## BiSrS₂F in No. 129, Hᵢ
HSE06 results
remark: By its imaginary polar vibration the perfect crystal would distort at 0 K, and these numbers are for the undistorted form
trap level Et − Ev (+1/0): 1.22 eV
trap depth Ec − Et (+1/0): 0.00 eV

## CsOH·3H₂O in No. 14, Ba_{Cs}, at the chemical potential limit most favorable to the defect
r²SCAN+rVV10 with HSE06 band edges results
defect formation enthalpy with the Fermi energy at midgap: 0.86 eV

## Cr₂Yb₂C₃ in No. 12, (001) face, Yb termination above C
r²SCAN results
mean of the two principal surface stresses (tension positive): 0.6 N/m

## Zn₂SeS in No. 156, (011̄2) face, half a plane of Zn termination above Se, from the bulk band edges
r²SCAN results
electron affinity: 3.98 eV